| Formula | Symmetry | Functional | net magnetic moment μ [μB per atom] |
|---|---|---|---|
| OsTaP | Pnma | DFT-r2SCAN | 0.00 |
| BN | Pm3̄n | DFT-r2SCAN | 0.00 |
| Ba₂OS | R3̄m | r²SCAN+rVV10 | 0.00 |
| monoclinic Al₂Lu₄O₉ | - | DFT-r2SCAN | 0.00 |